Task: estimate the r2SCAN result for Sc₄RuAu₃ (space group P4/mmm, tetragonal).
Answer: principal EFG component V_zz at the Ru site 5.55 ×10²¹ V/m², EFG asymmetry (Ru) 0.00, abs(C_Q) for Ru 61.7 MHz and frequency of the uppermost Ru NQR line 18.5 MHz

Task: estimate the r2SCAN result for Ta₈Co (space group I4/mmm, tetragonal).
Answer: principal EFG component V_zz at the Co site 4.28 ×10²¹ V/m², EFG asymmetry (Co) 0.00, abs(C_Q) for Co 43.5 MHz and frequency of the uppermost Co NQR line 9.32 MHz

Task: estimate the r2SCAN result for Y₂ScPdO (space group P4/mmm, tetragonal).
Answer: principal EFG component V_zz at the O site -1.97 ×10²¹ V/m², EFG asymmetry (O) 0.00, abs(C_Q) for O 1.22 MHz and frequency of the uppermost O NQR line 0.365 MHz

Q: What does r2SCAN give for YMgSi₂ (space group I4₁/amd, tetragonal)?
A: The principal EFG component V_zz at the Y site is 1.01 ×10²¹ V/m², the EFG asymmetry (Y) is 0.21, the principal EFG component V_zz at the Mg site is 0.42 ×10²¹ V/m², the EFG asymmetry (Mg) is 0.16, the abs(C_Q) for Mg is 2.03 MHz and the frequency of the uppermost Mg NQR line is 0.605 MHz.

Q: What does r2SCAN give for Sc₂V₄Ga₃N₃ (space group C2/c, monoclinic)?
A: The principal EFG component V_zz at the Sc site is 0.91 ×10²¹ V/m², the EFG asymmetry (Sc) is 0.06, the abs(C_Q) for Sc is 4.86 MHz and the frequency of the uppermost Sc NQR line is 1.04 MHz.

Task: estimate the r2SCAN+rVV10 result for La₃BiS₆ (space group Cmc2₁, orthorhombic).
Answer: principal EFG component V_zz at the Bi site 10.2 ×10²¹ V/m², EFG asymmetry (Bi) 0.99, abs(C_Q) for Bi 104 MHz and frequency of the uppermost Bi NQR line 15.9 MHz

Task: estimate the r2SCAN result for MgHf₅Pd₆ (space group Immm, orthorhombic).
Answer: principal EFG component V_zz at the Mg site -0.44 ×10²¹ V/m², EFG asymmetry (Mg) 0.57, abs(C_Q) for Mg 2.13 MHz and frequency of the uppermost Mg NQR line 0.605 MHz

Task: estimate the r2SCAN+rVV10 result for CdInSbSe (space group R3m).
Answer: principal EFG component V_zz at the Sb site -3.38 ×10²¹ V/m², EFG asymmetry (Sb) 0.00, abs(C_Q) for Sb 44.3 MHz, frequency of the uppermost Sb NQR line 13.3 MHz, principal EFG component V_zz at the Se site 2.98 ×10²¹ V/m² and EFG asymmetry (Se) 0.00

Q: What does r2SCAN give for Rb2CaHf3O8 (space group R3m)?
A: The principal EFG component V_zz at the Ca site is 5.14 ×10²¹ V/m², the EFG asymmetry (Ca) is 0.00, the abs(C_Q) for Ca is 5.07 MHz, the frequency of the uppermost Ca NQR line is 1.09 MHz, the principal EFG component V_zz at the Hf site is 33.3 ×10²¹ V/m² and the EFG asymmetry (Hf) is 0.21.

Q: What does r2SCAN give for MgRh₇ (space group Fm3̄m, cubic)?
A: The principal EFG component V_zz at the Mg site is 0.00 ×10²¹ V/m².

Task: estimate the r2SCAN result for MnIr3Al4 (space group Pmmm).
Answer: principal EFG component V_zz at the Mn site -3.94 ×10²¹ V/m², EFG asymmetry (Mn) 0.06, abs(C_Q) for Mn 31.5 MHz and frequency of the uppermost Mn NQR line 9.44 MHz

Task: estimate the r2SCAN+U result for SrMg₁₄NiO₁₆ (space group Pmmm, orthorhombic).
Answer: principal EFG component V_zz at the Sr site -14.5 ×10²¹ V/m², EFG asymmetry (Sr) 0.13, abs(C_Q) for Sr 107 MHz, frequency of the uppermost Sr NQR line 17.8 MHz, principal EFG component V_zz at the Ni site -10.7 ×10²¹ V/m² and EFG asymmetry (Ni) 0.05

Q: What does r2SCAN give for Ti₂Sn (space group Cmcm, orthorhombic)?
A: The principal EFG component V_zz at the Sn site is -3.86 ×10²¹ V/m² and the EFG asymmetry (Sn) is 0.90.

Q: What does r2SCAN+rVV10 give for YGaSe₂ (space group R3̄m, rhombohedral)?
A: The principal EFG component V_zz at the Se site is 2.55 ×10²¹ V/m² and the EFG asymmetry (Se) is 0.00.

Q: What does r2SCAN give for Ni₄AgZn₅ (space group P4/mmm, tetragonal)?
A: The principal EFG component V_zz at the Ag site is 4.58 ×10²¹ V/m² and the EFG asymmetry (Ag) is 0.00.

Task: estimate the r2SCAN result for HfVGa (space group Imma, orthorhombic).
Answer: principal EFG component V_zz at the Hf site -10.2 ×10²¹ V/m², EFG asymmetry (Hf) 0.25, abs(C_Q) for Hf 827 MHz, frequency of the uppermost Hf NQR line 176 MHz, principal EFG component V_zz at the V site -2.33 ×10²¹ V/m² and EFG asymmetry (V) 0.32

Task: estimate the r2SCAN+rVV10 result for Cs₃PbBi₂ (space group Ibam, orthorhombic).
Answer: principal EFG component V_zz at the Pb site 3.37 ×10²¹ V/m², EFG asymmetry (Pb) 0.28, principal EFG component V_zz at the Bi site -70.3 ×10²¹ V/m², EFG asymmetry (Bi) 0.67, abs(C_Q) for Bi 717 MHz and frequency of the uppermost Bi NQR line 115 MHz

Q: What does r2SCAN+rVV10 give for HgIn₂Ga₂Cl₆ (space group P1̄, triclinic)?
A: The principal EFG component V_zz at the In site is -4.11 ×10²¹ V/m², the EFG asymmetry (In) is 0.99, the abs(C_Q) for In is 76.8 MHz, the frequency of the uppermost In NQR line is 11.7 MHz, the principal EFG component V_zz at the Ga site is -10.3 ×10²¹ V/m² and the EFG asymmetry (Ga) is 0.33.

Q: What does r2SCAN give for NaBiPd2F8 (space group I422)?
A: The principal EFG component V_zz at the Na site is 0.51 ×10²¹ V/m², the EFG asymmetry (Na) is 0.00, the abs(C_Q) for Na is 1.29 MHz, the frequency of the uppermost Na NQR line is 0.643 MHz, the principal EFG component V_zz at the Bi site is 7.29 ×10²¹ V/m² and the EFG asymmetry (Bi) is 0.00.

Task: estimate the r2SCAN result for TiNbZnSn (space group Pmmm).
Answer: principal EFG component V_zz at the Sn site -13.8 ×10²¹ V/m² and EFG asymmetry (Sn) 0.15

Q: What does r2SCAN give for LaInGe2 (space group P4/mmm)?
A: The principal EFG component V_zz at the La site is -4.11 ×10²¹ V/m², the EFG asymmetry (La) is 0.00, the abs(C_Q) for La is 20.5 MHz, the frequency of the uppermost La NQR line is 4.39 MHz, the principal EFG component V_zz at the In site is 7.69 ×10²¹ V/m² and the EFG asymmetry (In) is 0.00.

Q: What does r2SCAN give for ZrMnB₄ (space group Pbam, orthorhombic)?
A: The principal EFG component V_zz at the Zr site is -2.98 ×10²¹ V/m², the EFG asymmetry (Zr) is 0.07, the abs(C_Q) for Zr is 12.7 MHz, the frequency of the uppermost Zr NQR line is 3.80 MHz, the principal EFG component V_zz at the Mn site is -3.58 ×10²¹ V/m² and the EFG asymmetry (Mn) is 0.43.

Task: estimate the r2SCAN+rVV10 result for Rb₂Zn₂AsP (space group P6̄m2, hexagonal).
Answer: principal EFG component V_zz at the Rb site -6.08 ×10²¹ V/m², EFG asymmetry (Rb) 0.00, abs(C_Q) for Rb 19.6 MHz, frequency of the uppermost Rb NQR line 9.81 MHz, principal EFG component V_zz at the As site -3.63 ×10²¹ V/m² and EFG asymmetry (As) 0.00

Task: estimate the r2SCAN result for Ta₂Nb₁₀RhAu₃ (space group Pmmm, orthorhombic).
Answer: principal EFG component V_zz at the Ta site -7.46 ×10²¹ V/m², EFG asymmetry (Ta) 0.91, abs(C_Q) for Ta 572 MHz, frequency of the uppermost Ta NQR line 112 MHz, principal EFG component V_zz at the Rh site 1.44 ×10²¹ V/m² and EFG asymmetry (Rh) 0.85